Calculated properties

DD-RSH-CAM run on orthorhombic Sb2Se3 [Pnma], As on Se's site, on the 4c site with 5 Sb neighbours at a mean 3.00 Å finished: distance from the As atom to its nearest neighbour, Se (charge +5) = 2.38 Å, displacement of the As atom from the lattice site (charge +5) = 2.16 Å, distance from the As atom to its nearest neighbour, Sb (charge -1) = 2.63 Å, displacement of the As atom from the lattice site (charge -1) = 0.08 Å
r2SCAN+rVV10 run on La,Ta co-doped antipolar orthorhombic Pbca HfO2 with 6.25% La and 6.25% Ta on the cation sites, Hf28La2Ta2O64 SQS supercell, one configuration, matched to the polar phase's (001) plane at 0% biaxial strain, own lowest-energy orientation finished: effective coordination number of O = 3.3, mean bond length of O = 2.133 Å
ωB97X-D3(BJ) run on protolytic elimination of HF from Mo(OH)F5 + H2O to form Mo(OH)2F4 in the gas phase finished: Mo-O distance (new bond in the first product) = 1.83 Å, Mo-O Mayer bond order (new bond in the first product) = 1.19, Hirshfeld charge on the Mo in the first product = 1.09 e, H-F distance (new bond in the second product) = 0.93 Å, H-F Mayer bond order (new bond in the second product) = 0.97
HSE06 hybrid DFT run on AlN, Si at the Al position adjacent to the N self-interstitial, charge -1, spin 1/2, about C1 symmetry, nucleus: Al with 5 N at 1.92 to 2.08 Å, 2.94 Å from the atom with the most spin (remark: this charge is never the stable one; the isotropic part lacks core polarization) finished: principal ²⁷Al hyperfine value (smallest in size) = 26.2 MHz, principal ²⁷Al hyperfine value (middle in size) = 26.3 MHz, principal ²⁷Al hyperfine value (largest in size) = 30.4 MHz
HSE06 hybrid DFT run on a Si vacancy near the interface of SiO2 on 4H-SiC(1-100), 1.0 Å into the 4H-SiC from interface 1, at a site bonded to 3 C + 1 O (remark: one site in one model; one charge is only metastable; the defect moves or rebonds away from this site; includes a wider rearrangement of the stack; its rebonding leaves an atom further out short of a bond; not converged with the cell's size; this method missed its lab check) finished: transition level above valence band of 4H-SiC (-1/-2) = 3.73 eV, transition level below conduction band of 4H-SiC (-1/-2) = -0.60 eV, transition level above valence band of amorphous SiO2 (-1/-2) = 5.88 eV, transition level below conduction band of amorphous SiO2 (-1/-2) = 1.59 eV
r2SCAN+rVV10 on rev-vdW-DF2 geometries run on clean ZrN(100) surface, ordered monolayer of the thiol C12H26S (R-SH → RS* + ½ H2, R = dodecyl) (remark: this kind of calculation missed its lab check) finished: packing density with the lowest energy per molecule (out of 3.18, 3.82 and 4.77) = 3.82 molecules/nm²
HSE06 hybrid DFT run on rhombohedral BaTiO3 [R3m], interstitial Ru, with the pure elements as reservoirs (remark: a lower state may be missing; a hybrid suits this metal reservoir poorly; not checked against measurements) finished: formation energy with Fermi level in mid gap = 4.01 eV, most stable charge with Fermi level in mid gap = 3 e, formation energy with Fermi level at valence band top (charge +5) = -3.51 eV, formation energy with Fermi level at valence band top (charge +4) = -3.30 eV, formation energy with Fermi level at valence band top (charge +3) = -2.23 eV, formation energy with Fermi level at valence band top (charge +2) = -0.10 eV
DD-RSH-CAM run on luzonite-type Ga3AlAs4, Ru at the Al position, chemically ordered alloy finished: emission width at 300 K (hole capture at charge -1) = 0.26 eV
r2SCAN+rVV10 on rev-vdW-DF2 geometries run on bare tetragonal SrTiO3(001), TiO2-ended, ordered monolayer of the carboxylic acid C7H6O2 (R-COOH → RCOO* + H*, R = phenyl, H* on a surface anion), packing density 2.2 molecules/nm², 2 per supercell (remark: not checked against measurements) finished: reaction energy per molecule (from the uncoated surface and the gas, negative if favourable) = -2.73 eV
r2SCAN-D4/SMD//B3LYP-D4 run on hydrolysis of the Ge–Si bond in the SiGe cluster model GeH2(SiH3)-SiH3 by H2O in aqueous solution, no further explicit solvent waters, etchant at 1 M, direct pathway, no adduct (remark: this method missed its lab check; the change with temperature is unreliable; ωB97M-V's barriers for Ge and SiGe are far above those from measured etch rates) finished: log10 of the Eyring rate per bond in s⁻¹ (80 °C, in pure water) = -18.9, log10 of the Eyring rate per bond in s⁻¹ (160 °C, in pure water) = -13.8
DD-r2SCAN run on c-In2O3, Mg at the In position adjacent to a vacancy on the In sublattice, first In site 6-coordinate by O, mean 2.18 Å, second In site 6-coordinate by O, mean 2.19 Å, spin-only moments 0 μB (charge -2) and 1 μB (charge -3), charge -2 in a higher-lying local minimum (remark: one charge is never the lowest (negative U); a lower electronic state was found; the pair isn't bound at some charges; one vibration describes it poorly; the host also self-traps holes; such barriers missed their lab check, and real ones can be far lower) finished: classical capture barrier from the configuration-coordinate curves (hole capture at charge -3) = 0.06 eV
DFT (PBEsol) run on Si0.5Ge0.5(100) decorated with OH on each dimer's Si atom and H on its Ge atom, zigzag along the row, band of the antisymmetric Si-O stretch of O bonded to two Si (one mode per cell) at the reacting site after the step O-H* + SiMe3(NMe2) → O-SiMe3* + HNMe2, 1.2 nm² per periodic cell (remark: one random arrangement of the alloy; the product may have lower forms) finished: harmonic wavenumber = 1017 cm-1